Formula  Case  Theory  Remark  Result
the gas-phase reaction InCl(OiPr)2 → InCl(OiPr) + OiPr  -  r²SCAN-D4//PBE0-D3(BJ)  not checked against measurements  BDE_298 269.9 kJ/mol
the gas-phase reaction Ti(NMe2)4(AsH3) → Ti(NMe2)4 + AsH3  -  PBE0-D3(BJ)  not checked against measurements; a ligand is only loosely held  BDE_298 13.7 kJ/mol; reaction entropy ΔS$_{r}$ (298 K, 1 bar) 128 J/(mol K)
the gas-phase reaction Li(mmp) → Li + mmp  mmp: 1-methoxy-2-methyl-2-propoxo  ωB97M(2)//PBE0-D3(BJ)  not checked against measurements  BDE_298 415.3 kJ/mol
the gas-phase reaction InH2(OH) → InH2 + OH  -  r²SCAN-D4//PBE0-D3(BJ)  not checked against measurements  BDE_298 375.6 kJ/mol
gas-phase reaction CoCp(CO)(N2) → CoCp(N2) + CO  -  ωB97M-V//PBE0-D3(BJ)  this method missed its lab check; unsure, as CCSD(T) disagrees; a ground state's spin is unsure  BDE_298 95.3 kJ/mol; reaction Gibbs free energy at 298 K and 1 bar 45 kJ/mol; reaction Gibbs free energy at 500 K and 1 bar 10 kJ/mol; reaction Gibbs free energy at 700 K and 1 bar -25 kJ/mol
the gas-phase reaction Mn(tfac)2 → Mn(tfac) + tfac  tfac: trifluoroacetylacetonato  ωB97M-V//PBE0-D3(BJ)  not checked against measurements  BDE_298 460.4 kJ/mol; reaction Gibbs free energy at 298 K and 1 bar 400 kJ/mol; reaction Gibbs free energy at 500 K and 1 bar 356 kJ/mol; reaction Gibbs free energy at 700 K and 1 bar 312 kJ/mol
gas-phase reaction GeH2(NMe2)2 → GeH(NMe2)2 + H  -  r²SCAN-D4//PBE0-D3(BJ)  -  BDE_298 315.0 kJ/mol
gas-phase reaction Zr(OMe)4(py) → Zr(OMe)4 + pyridine  py: pyridine  ωB97M-V//PBE0-D3(BJ)  not checked against measurements  BDE_298 62.0 kJ/mol; reaction Gibbs free energy at 298 K and 1 bar 14 kJ/mol; reaction Gibbs free energy at 500 K and 1 bar -20 kJ/mol; reaction Gibbs free energy at 700 K and 1 bar -53 kJ/mol
the gas-phase reaction Hf(NEt2)(OMe)3 → Hf(OMe)3 + NEt2  -  ωB97M-V//PBE0-D3(BJ)  not checked against measurements  BDE_298 372.2 kJ/mol; reaction Gibbs free energy at 298 K and 1 bar 309 kJ/mol; reaction Gibbs free energy at 500 K and 1 bar 263 kJ/mol; reaction Gibbs free energy at 700 K and 1 bar 217 kJ/mol
gas-phase reaction Ge(acac)2 → Ge(acac) + acac  acac: acetylacetonato  ωB97M(2)//PBE0-D3(BJ)  not checked against measurements  BDE_298 351.5 kJ/mol
gas-phase reaction HfCl4(SMe2) → HfCl4 + Me2S  -  r²SCAN-D4//PBE0-D3(BJ)  not checked against measurements  BDE_298 71.9 kJ/mol
gas-phase reaction GaCl(OH)2 → GaCl(OH) + OH  -  ωB97M(2)//PBE0-D3(BJ)  not checked against measurements  BDE_298 424.6 kJ/mol
gas-phase reaction SiCl3(dmae) → SiCl3 + dmae  dmae: 2-dimethylaminoethoxo  r²SCAN-D4//PBE0-D3(BJ)  not checked against measurements  BDE_298 434.6 kJ/mol
the gas-phase reaction Sn(dmamp)2 → Sn(dmamp) + dmamp  dmamp: 1-dimethylamino-2-methyl-2-propoxo  ωB97M(2)//PBE0-D3(BJ)  not checked against measurements  BDE_298 403.0 kJ/mol
gas-phase reaction SbMe2 → SbMe + Me  -  ωB97M-V//PBE0-D3(BJ)  -  BDE_298 225.6 kJ/mol; reaction Gibbs free energy at 298 K and 1 bar 185 kJ/mol; reaction Gibbs free energy at 500 K and 1 bar 156 kJ/mol; reaction Gibbs free energy at 700 K and 1 bar 128 kJ/mol
gas-phase reaction SrMe2 → SrMe + Me  -  CCSD(T)//PBE0-D3(BJ)  not checked against measurements  BDE_298 191.9 kJ/mol
gas-phase reaction CoI(CO)4 → Co(CO)4 + I  -  r²SCAN-D4//PBE0-D3(BJ)  -  BDE_298 158.5 kJ/mol
the gas-phase reaction GeCl3(NEtMe) → GeCl2(NEtMe) + Cl  -  CCSD(T)//PBE0-D3(BJ)  -  BDE_298 371.8 kJ/mol
gas-phase reaction Ti(NEt2)(OMe)3 → Ti(NEt2)(OMe)2 + OMe  -  CCSD(T)//PBE0-D3(BJ)  not checked against measurements  BDE_298 411.1 kJ/mol
the gas-phase reaction NbCl4(NCO) → NbCl4 + NCO  -  ωB97M-V//PBE0-D3(BJ)  not checked against measurements  BDE_298 287.4 kJ/mol; reaction Gibbs free energy at 298 K and 1 bar 235 kJ/mol; reaction Gibbs free energy at 500 K and 1 bar 198 kJ/mol; reaction Gibbs free energy at 700 K and 1 bar 162 kJ/mol
the gas-phase reaction VOF3 → VOF2 + F  -  PBE0-D3(BJ)  -  BDE_298 468.7 kJ/mol; reaction entropy ΔS$_{r}$ (298 K, 1 bar) 157 J/(mol K)
gas-phase reaction InCl2(dmp) → InCl2 + dmp  dmp: 3-dimethylaminopropyl  PBE0-D3(BJ)  not checked against measurements  BDE_298 329.9 kJ/mol; reaction entropy ΔS$_{r}$ (298 K, 1 bar) 215 J/(mol K)
gas-phase reaction GeCl4(AsH3) → GeCl4 + AsH3  -  PBE0-D3(BJ)  not checked against measurements; a ligand is only loosely held  BDE_298 4.8 kJ/mol; reaction entropy ΔS$_{r}$ (298 K, 1 bar) 87 J/(mol K)
gas-phase reaction SnMeCl3 → SnMeCl2 + Cl  -  PBE0-D3(BJ)  -  BDE_298 364.1 kJ/mol; reaction entropy ΔS$_{r}$ (298 K, 1 bar) 146 J/(mol K)
gas-phase reaction BiCl2I → BiCl2 + I  -  PBE0-D3(BJ)  not checked against measurements  BDE_298 196.9 kJ/mol; reaction entropy ΔS$_{r}$ (298 K, 1 bar) 125 J/(mol K)
the gas-phase reaction Cu(NMe2) → Cu + NMe2  -  ωB97M(2)//PBE0-D3(BJ)  not checked against measurements  BDE_298 199.7 kJ/mol
gas-phase reaction AlMeCl2(OMe2) → AlMeCl2 + Me2O  -  ωB97M(2)//PBE0-D3(BJ)  this method missed its lab check  BDE_298 116.7 kJ/mol
gas-phase reaction In(triaz)3 → In(triaz)2 + triaz  triaz: 1,3-diisopropyltriazenido  ωB97M-V//PBE0-D3(BJ)  not checked against measurements  BDE_298 344.9 kJ/mol; reaction Gibbs free energy at 298 K and 1 bar 268 kJ/mol; reaction Gibbs free energy at 500 K and 1 bar 213 kJ/mol; reaction Gibbs free energy at 700 K and 1 bar 159 kJ/mol
gas-phase reaction In(vinyl)Cl2 → InCl2 + vinyl  -  PBE0-D3(BJ)  not checked against measurements  BDE_298 278.8 kJ/mol; reaction entropy ΔS$_{r}$ (298 K, 1 bar) 170 J/(mol K)
gas-phase reaction GeMe3(NH2) → GeMe3 + NH2  -  PBE0-D3(BJ)  not checked against measurements  BDE_298 359.3 kJ/mol; reaction entropy ΔS$_{r}$ (298 K, 1 bar) 155 J/(mol K)
the gas-phase reaction Ir(EtCp)(cod) → Ir(cod) + EtCp  cod: 1,5-cyclooctadiene  PBE0-D3(BJ)  not checked against measurements  BDE_298 465.8 kJ/mol; reaction entropy ΔS$_{r}$ (298 K, 1 bar) 222 J/(mol K)
the gas-phase reaction AlH2 → AlH + H  -  r²SCAN-D4//PBE0-D3(BJ)  not checked against measurements  BDE_298 230.5 kJ/mol